Computed values

We ran r2SCAN on Mn4CoNiAl2 [P-4m2, No. 115] and found that its calculated band gap is 0.00 eV.
When Pt2AgZn2 [P4/mbm, No. 127] is calculated with PBEsol, the volume is 15.2 Å³/atom.